Compound; Case; Functional; Remark; Final-state (screening) part of the Ga 2p shift (relative to the same atom without the defect) [eV]
polar-oriented GaN with SiO2 overlayers; "Ga atom (bonded to 2 O at 1.83 to 2.06 Å and 2 N at 1.90 Å; 2.0 Å from the defect's centre; 0.8 Å into the GaN from the interface at the Ga face (0001) of GaN) at an N vacancy (charge +3; 1.3 Å into the GaN from the interface at the Ga face (0001) of GaN) in a stack"; PBEsol ΔSCF on HSE06 geometries; "atoms' shifts narrowly missed their lab check; one small model of the interface; includes a wider rearrangement of the stack; atoms move off their sites"; 0.01